{"compound": "Ti5Nb5Ge6", "space_group": "P-6", "method": "DFT-PBEsol", "density [g/cm³]": 7.34, "states at Fermi level [per eV per atom]": 0.81}
{"compound": "Sr4CuGaSi2", "space_group": "Amm2", "method": "r2SCAN+rVV10", "density [g/cm³]": 3.90, "energy above competing phases [meV/atom]": 47, "cohesive energy [eV/atom]": 3.49, "states at Fermi level [per eV per atom]": 0.34}
{"compound": "CsPt2Ag3", "space_group": "P6/mmm", "method": "DFT-PBE", "density [g/cm³]": 10.30, "energy above competing phases [meV/atom]": 173, "cohesive energy [eV/atom]": 3.09, "states at Fermi level [per eV per atom]": 0.63}
{"compound": "ScZrAl6", "space_group": "Fm-3m", "method": "DFT (r2SCAN)", "density [g/cm³]": 3.64, "energy above competing phases [meV/atom]": 4, "cohesive energy [eV/atom]": 4.41, "states at Fermi level [per eV per atom]": 0.26}
{"compound": "Na3ScBr6", "space_group": "P21/c", "method": "r2SCAN+rVV10", "density [g/cm³]": 3.63, "energy above competing phases [meV/atom]": 14, "cohesive energy [eV/atom]": 3.50}
{"compound": "SmPt2B2C", "space_group": "P4/mmm", "method": "DFT (r2SCAN)", "density [g/cm³]": 12.13, "energy above competing phases [meV/atom]": 68, "states at Fermi level [per eV per atom]": 0.31}
{"compound": "brucite-type Zn(OH)2", "measured": "density 4 g/cm³ (CdI2 type (C6), high-pressure form, powder, synthesised above 120 kbar at 400 C)", "method": "r2SCAN+rVV10", "density [g/cm³]": 4.18, "energy above competing phases [meV/atom]": 17, "cohesive energy [eV/atom]": 3.70}
{"compound": "LaCu", "space_group": "Pm-3m", "method": "DFT-PBE", "density [g/cm³]": 6.84, "cohesive energy [eV/atom]": 4.01, "states at Fermi level [per eV per atom]": 0.93}
{"compound": "spinel MgGa2O4", "space_group": "Fd-3m", "measured": "density 5.298 g/cm³ (spinel, X-ray density)", "method": "DFT (r2SCAN)", "density [g/cm³]": 5.22, "energy above competing phases [meV/atom]": 14, "cohesive energy [eV/atom]": 5.05}
{"compound": "Na2MgCl4", "space_group": "Pbam", "method": "r2SCAN+rVV10", "density [g/cm³]": 2.32, "energy above competing phases [meV/atom]": 5, "cohesive energy [eV/atom]": 3.51}
{"compound": "BPSe2S2", "space_group": "C2", "method": "r2SCAN+rVV10", "density [g/cm³]": 3.11, "cohesive energy [eV/atom]": 3.79}
{"compound": "BaY2Pb2", "space_group": "I4/mmm", "method": "DFT-PBE", "density [g/cm³]": 6.58, "cohesive energy [eV/atom]": 3.67, "states at Fermi level [per eV per atom]": 0.68}
{"compound": "W3ReGeAs5", "space_group": "Cm", "method": "DFT-PBEsol", "density [g/cm³]": 11.68, "states at Fermi level [per eV per atom]": 0.22}
{"compound": "BaCN2", "space_group": "R-3m", "measured": "BaCN2 (orthorhombic, Pn21a or Pnma): density 3.11 g/cm³ (single crystal, X-ray density, X-ray diffraction)", "method": "r2SCAN+rVV10", "density [g/cm³]": 3.65, "energy above competing phases [meV/atom]": 15, "cohesive energy [eV/atom]": 5.83}
{"compound": "Pt6Sb2P", "space_group": "I4/mmm", "method": "DFT-PBE", "density [g/cm³]": 15.06, "energy above competing phases [meV/atom]": 54, "cohesive energy [eV/atom]": 4.97, "states at Fermi level [per eV per atom]": 0.53}
{"compound": "Ho2ScNi2", "space_group": "P4/mbm", "method": "DFT (r2SCAN)", "density [g/cm³]": 8.12, "states at Fermi level [per eV per atom]": 0.734}
{"compound": "TlHf2ZrS6", "space_group": "P-62m", "method": "DFT (r2SCAN)", "density [g/cm³]": 5.55, "energy above competing phases [meV/atom]": 20, "cohesive energy [eV/atom]": 5.44, "states at Fermi level [per eV per atom]": 0.33}
{"compound": "RbIF4", "space_group": "I4/mcm", "method": "r2SCAN+rVV10", "density [g/cm³]": 3.93, "energy above competing phases [meV/atom]": 18, "cohesive energy [eV/atom]": 3.05}
{"compound": "HfIr2Pt", "space_group": "P-3m1", "method": "DFT (r2SCAN)", "density [g/cm³]": 20.33, "energy above competing phases [meV/atom]": 1, "cohesive energy [eV/atom]": 7.53, "states at Fermi level [per eV per atom]": 0.41}
{"compound": "MgHg2", "space_group": "I4/mmm", "method": "DFT-PBEsol", "density [g/cm³]": 11.16, "states at Fermi level [per eV per atom]": 0.25}
{"compound": "Cd2GeO4", "space_group": "Ama2", "measured": "Cd2GeO4 (olivine, Pnma): density 6.4 g/cm³ (direct density measurement)", "method": "r2SCAN+rVV10", "density [g/cm³]": 6.58, "cohesive energy [eV/atom]": 4.17}
{"compound": "TlSbO2", "space_group": "C2/c", "method": "r2SCAN+rVV10", "density [g/cm³]": 7.47, "energy above competing phases [meV/atom]": -14, "cohesive energy [eV/atom]": 3.93}
{"compound": "DyCuS2", "space_group": "Pnma", "method": "DFT (r2SCAN)", "density [g/cm³]": 5.84, "energy above competing phases [meV/atom]": -9}
{"compound": "cubic K2Sn2O3", "measured": "K2Sn2O3 (rhombohedral, R-3m): density 3.98 g/cm³", "method": "r2SCAN+rVV10", "density [g/cm³]": 4.26, "energy above competing phases [meV/atom]": -50, "cohesive energy [eV/atom]": 4.11}
{"compound": "scheelite-type YAsO4", "space_group": "I41/a", "measured": "YAsO4 (chernovite, I41/amd): density 4.866 g/cm³ (single crystal, calculated from X-ray cell)", "method": "DFT (r2SCAN)", "density [g/cm³]": 5.41, "cohesive energy [eV/atom]": 5.67}
{"compound": "FeCoAs2", "space_group": "Pmn21", "method": "DFT (r2SCAN)", "density [g/cm³]": 8.20, "energy above competing phases [meV/atom]": 108, "cohesive energy [eV/atom]": 3.91, "states at Fermi level [per eV per atom]": 0.31}
{"compound": "Cs2CuHS2", "space_group": "C2/m", "method": "r2SCAN+rVV10", "density [g/cm³]": 3.51, "cohesive energy [eV/atom]": 3.27}
{"compound": "CaAuPb", "space_group": "Pnma", "method": "DFT (r2SCAN)", "density [g/cm³]": 9.71, "energy above competing phases [meV/atom]": -20, "cohesive energy [eV/atom]": 3.44, "states at Fermi level [per eV per atom]": 0.32}
{"compound": "LaNi2Th2N5", "space_group": "Immm", "method": "DFT-PBEsol", "density [g/cm³]": 9.76, "states at Fermi level [per eV per atom]": 0.36}
{"compound": "defect chalcopyrite ZnGa2Se4", "space_group": "I-4", "measured": "density 5.21 g/cm³ (defect chalcopyrite, structure uncertain)", "method": "r2SCAN+rVV10", "density [g/cm³]": 5.20, "energy above competing phases [meV/atom]": -28, "cohesive energy [eV/atom]": 3.40}
{"compound": "LiMgCl3", "space_group": "P21/m", "method": "r2SCAN+rVV10", "density [g/cm³]": 2.28, "cohesive energy [eV/atom]": 3.64}
{"compound": "Cu4I3Cl", "space_group": "P-43m", "method": "r2SCAN+rVV10", "density [g/cm³]": 5.63, "energy above competing phases [meV/atom]": 54, "cohesive energy [eV/atom]": 3.02}